Formula, Space group, System, Method, Result
Zr8C3N2, C2/m, inner-shell 1s electrons of C atoms, DFT-HSE06, binding energy from the Fermi level 281.81 eV
D03-ordered Fe3Co, -, "inner-shell 2p electrons of Fe atoms, reference: LaFePO, in space group 129", DFT-r2SCAN, binding energy from the Fermi level 707.13 eV; binding energy shift 0.33 eV; initial state part of the shift 0.02 eV; screening part of the shift 0.31 eV
Cu3Sn, P63/mmc, "Sn 3d core level, reference: white tin, in space group 141", DFT-r2SCAN, binding energy from the Fermi level 485.13 eV; binding energy shift 0.23 eV; initial state part of the shift 0.09 eV; screening part of the shift 0.14 eV
eta-AuSn4, Ccce, "inner-shell 3d electrons of Sn atoms, reference: white tin, in space group 141", DFT-r2SCAN, binding energy from the Fermi level 485.12 eV; binding energy shift 0.22 eV; initial state part of the shift 0.16 eV; screening part of the shift 0.06 eV
SrNbO3, Pnma, inner-shell 3d5/2 electrons of Sr atoms, DFT-HSE06, binding energy from the Fermi level 133.88 eV
Hf3Zn3N, Fd-3m, "inner-shell 4f electrons of Hf atoms, reference: hafnium, in space group 194", DFT-r2SCAN, binding energy from the Fermi level 14.17 eV; binding energy shift -0.03 eV; initial state part of the shift -0.03 eV; screening part of the shift 0.00 eV
orthorhombic NiGe, Pnma, "Ge 3d core level, reference: germanium, in space group 227", DFT-r2SCAN, binding energy from the Fermi level 28.98 eV; binding energy shift -0.38 eV; initial state part of the shift -0.03 eV; screening part of the shift -0.35 eV
La4Rh, Pm, "inner-shell 3d electrons of Rh atoms, reference: rhodium, in space group 225", DFT-r2SCAN, binding energy from the Fermi level 307.03 eV; binding energy shift -0.17 eV; initial state part of the shift -0.58 eV; screening part of the shift 0.41 eV
Y2TaPd9, P4/mmm, "inner-shell 3d electrons of Pd atoms, reference: palladium, in space group 225", DFT-r2SCAN, binding energy from the Fermi level 336.36 eV; binding energy shift 1.28 eV; initial state part of the shift 0.56 eV; screening part of the shift 0.72 eV
β-molybdenum diboride, -, "inner-shell 1s electrons of B atoms, reference: ZrB2, in space group 191", DFT-r2SCAN, binding energy from the Fermi level 188.05 eV; binding energy shift 0.15 eV; initial state part of the shift 0.22 eV; screening part of the shift -0.06 eV
MoRu3, P-6m2, "inner-shell 3d electrons of Mo atoms, reference: molybdenum, in space group 229", DFT-r2SCAN, binding energy from the Fermi level 227.25 eV; binding energy shift -0.65 eV; initial state part of the shift -0.55 eV; screening part of the shift -0.11 eV
Ti7TaC8, Fm-3m, "inner-shell 4f electrons of Ta atoms, reference: tantalum, in space group 229", DFT-r2SCAN, binding energy from the Fermi level 23.05 eV; binding energy shift 1.45 eV; initial state part of the shift 0.93 eV; screening part of the shift 0.52 eV
ordered Zr0.5Ti0.5N, P4/mmm, inner-shell 3d5/2 electrons of Zr atoms, DFT-HSE06, binding energy from the Fermi level 178.62 eV
fluorite-type PtSn2, -, inner-shell 3d5/2 electrons of Sn atoms, DFT-HSE06, binding energy from the Fermi level 482.68 eV
D019 MoIr3, -, "inner-shell 4f electrons of Ir atoms, reference: iridium, in space group 225", DFT-r2SCAN, binding energy from the Fermi level 60.84 eV; binding energy shift 0.04 eV; initial state part of the shift 0.02 eV; screening part of the shift 0.01 eV
MAX-phase V2GaC, -, "inner-shell 2p electrons of V atoms, reference: vanadium, in space group 229", DFT-r2SCAN, binding energy from the Fermi level 512.97 eV; binding energy shift 0.87 eV; initial state part of the shift 0.87 eV; screening part of the shift -0.01 eV
Ruddlesden–Popper Sr3V2O7, -, "inner-shell 2p electrons of V atoms, reference: vanadium, in space group 229", DFT-r2SCAN, binding energy from the Fermi level 512.92 eV; binding energy shift 0.82 eV; initial state part of the shift 2.26 eV; screening part of the shift -1.44 eV
IrSn4, P3_121, inner-shell 4f7/2 electrons of Ir atoms, DFT-HSE06, binding energy from the Fermi level 59.55 eV
Ti3O, P-31c, "inner-shell 2p electrons of Ti atoms, reference: titanium, in space group 194", DFT-r2SCAN, binding energy from the Fermi level 453.94 eV; binding energy shift 0.14 eV; initial state part of the shift 0.09 eV; screening part of the shift 0.05 eV
211 MAX phase Nb2AlC, -, "inner-shell 3d electrons of Nb atoms, reference: niobium, in space group 229", DFT-r2SCAN, binding energy from the Fermi level 203.37 eV; binding energy shift 1.07 eV; initial state part of the shift 1.00 eV; screening part of the shift 0.08 eV